Calculated properties

We ran PBEsol on Pd randomly substituted for Ni in NiSi (Pnma, orthorhombic) (3.1 per 100 lattice sites, or 6% of the Ni sites) and found that its typical distance from Pd to the nearest Pd is 4.17 Å, its typical distance from Pd to the nearest Ni is 2.68 Å, its typical distance from Pd to the nearest Si is 2.36 Å, its typical distance from Ni to the nearest Ni is 2.65 Å, its typical distance from Ni to the nearest Si is 2.27 Å and its typical distance from Si to the nearest Si is 2.64 Å.